First-principles data

According to r2SCAN+rVV10, SrSnSe2 (P4/mmm) has a mass per unit volume of 5.26 g cm⁻³ and a cohesion energy of 4.09 eV atom⁻¹.
At the r²SCAN level, Mg2Ga4O2S5Cl2 (P-3m1) shows a mass per unit volume of 3.38 g cm⁻³, a formation energy with respect to competing phases of 77 meV per atom and a cohesion energy of 3.95 eV atom⁻¹.
At the r²SCAN level, Ti22N29 (C2/m, #12) shows a mass per unit volume of 4.50 g cm⁻³, a formation energy with respect to competing phases of 58 meV per atom, a cohesion energy of 6.40 eV atom⁻¹ and a N(EF) of 0.09 per eV per atom.
At the r²SCAN level, Y9Co8Al7 (Pm, #6) shows a mass per unit volume of 5.31 g cm⁻³, a formation energy with respect to competing phases of 41 meV per atom, a cohesion energy of 4.48 eV atom⁻¹ and a N(EF) of 0.51 per eV per atom.
According to r2SCAN+rVV10, Sr3PtBO2N (P4/nmm) has a mass per unit volume of 6.67 g cm⁻³, a formation energy with respect to competing phases of 37 meV per atom, a cohesion energy of 5.64 eV atom⁻¹ and a N(EF) of 0.06 per eV per atom.
According to r²SCAN, LaMnTi2O6 (Pmc2_1, #26) has a mass per unit volume of 5.45 g cm⁻³, a formation energy with respect to competing phases of 65 meV per atom and a cohesion energy of 6.50 eV atom⁻¹.
At the r²SCAN level, LaAcAl2O6 (Fm-3m, #225) shows a mass per unit volume of 7.65 g cm⁻³, a formation energy with respect to competing phases of 7 meV per atom and a cohesion energy of 6.77 eV atom⁻¹.
According to r²SCAN, PrNiIn2 (Cmcm) has a mass per unit volume of 8.07 g cm⁻³, a formation energy with respect to competing phases of -1 meV per atom and a N(EF) of 0.42 per eV per atom.
At the r²SCAN level, Ba3Sn2RuO9 (P4/mmm, #123) shows a mass per unit volume of 7.21 g cm⁻³, a formation energy with respect to competing phases of 27 meV per atom, a cohesion energy of 5.26 eV atom⁻¹ and a N(EF) of 0.13 per eV per atom.
At the r²SCAN level, ReB4 (P6_3/mmc, #194) shows a mass per unit volume of 9.52 g cm⁻³, a formation energy with respect to competing phases of 73 meV per atom, a cohesion energy of 6.66 eV atom⁻¹ and a N(EF) of 0.18 per eV per atom.
According to HSE06, Cu12Zn6Ge5TeSe24 (C2) has a mass per unit volume of 5.43 g cm⁻³ and a formation energy with respect to competing phases of 25 meV per atom.
According to r²SCAN, Hf (I-43d, #220) has a mass per unit volume of 13.22 g cm⁻³, a formation energy with respect to competing phases of 113 meV per atom, a cohesion energy of 6.25 eV atom⁻¹ and a N(EF) of 1.44 per eV per atom. In experiments on Hf (P63/mmc), the cohesive energy is 148.5 kcal/mol, or 6.44 eV per atom (298 K). In experiments on Hf (alpha, hcp, P63/mmc), the density is 13.09 g/cm³.
At the r²SCAN level, LuMnN (P4/nmm, #129) shows a mass per unit volume of 9.60 g cm⁻³, a formation energy with respect to competing phases of 56 meV per atom, a cohesion energy of 5.41 eV atom⁻¹ and a N(EF) of 0.27 per eV per atom.
At the r²SCAN level, Li4HgTeO6 (C2) shows a mass per unit volume of 6.02 g cm⁻³, a formation energy with respect to competing phases of 65 meV per atom and a cohesion energy of 3.77 eV atom⁻¹.
At the r²SCAN level, Sr2CaWO6 (P2_1/c, #14) shows a mass per unit volume of 5.93 g cm⁻³ and a cohesion energy of 6.13 eV atom⁻¹.
According to r²SCAN, Hf5Ta2C6O2 (R-3m) has a mass per unit volume of 12.44 g cm⁻³, a formation energy with respect to competing phases of 68 meV per atom, a cohesion energy of 8.09 eV atom⁻¹ and a N(EF) of 0.17 per eV per atom.
According to r²SCAN, NbAs (Pmmn, #59) has a mass per unit volume of 7.98 g cm⁻³, a formation energy with respect to competing phases of 34 meV per atom, a cohesion energy of 5.41 eV atom⁻¹ and a N(EF) of 0.25 per eV per atom. Experiment gives NbAs (tetragonal, I41md) a density of 7.93 g/cm³.
According to SCAN, Mg2BePCl3 (P-3m1, #164) has a mass per unit volume of 2.35 g cm⁻³.
According to r2SCANh, Ba15Sr8EuAs16 (P1) has a mass per unit volume of 4.15 g cm⁻³ and a formation energy with respect to competing phases of 49 meV per atom.
According to r2SCAN+rVV10, Pb2Mn5O12 (P-1) has a mass per unit volume of 5.99 g cm⁻³, a formation energy with respect to competing phases of 19 meV per atom and a cohesion energy of 4.95 eV atom⁻¹.
According to r²SCAN, Y2Ni9B (P6/mmm) has a mass per unit volume of 7.80 g cm⁻³, a formation energy with respect to competing phases of 3 meV per atom, a cohesion energy of 5.07 eV atom⁻¹ and a N(EF) of 0.66 per eV per atom.
At the r2SCAN+rVV10 level, RhO(OH) (P6_3mc, #186) (spin-unpolarized) shows a mass per unit volume of 6.14 g cm⁻³ and a cohesion energy of 4.46 eV atom⁻¹.
According to r2SCAN+rVV10, ScZrBi2 (R-3m) has a mass per unit volume of 8.68 g cm⁻³, a formation energy with respect to competing phases of 92 meV per atom, a cohesion energy of 4.42 eV atom⁻¹ and a N(EF) of 0.63 per eV per atom.
According to r2SCAN+rVV10, CaY2HfSe6 (C2/m) has a mass per unit volume of 5.31 g cm⁻³, a formation energy with respect to competing phases of 37 meV per atom and a cohesion energy of 5.37 eV atom⁻¹.